crystal & system & functional & remark & binding energy (positive if bound) relative to interstitial F 5.1 Å into the amorphous InGaZnO$_{4}$, Fermi level at the VBM of amorphous InGaZnO$_{4}$ [eV] & E$_{bind}$ (> 0 if bound) relative to interstitial F 5.1 Å into amorphous InGaZnO$_{4}$, E$_{F}$ at mid-gap (a-InGaZnO$_{4}$) [eV] \\
\hline
missing O atom with F added, near the boundary of amorphous SiO$_{2}$ on amorphous InGaZnO$_{4}$ & within non-crystalline InGaZnO$_{4}$, 6.4 Å from interface no. 1 & DFT-HSE06 & one site in one model; a nearby site is lower; a lower state of another sort isn't counted; a lower structure may be missing; not checked against measurements & 2.18 & 2.18 \\